Simulation summary

formula, functional, remark, W_sep (work of separation) [J m-2]
the (20-25)[1-210] symmetric tilt grain boundary in hcp Ti, GGA-PBEsol, not checked against measurements; may depend on the cell's size, 3.82
symmetrical tilt grain boundary (30-31)[1-210] in hcp hafnium, RPBE, not checked against measurements, 2.91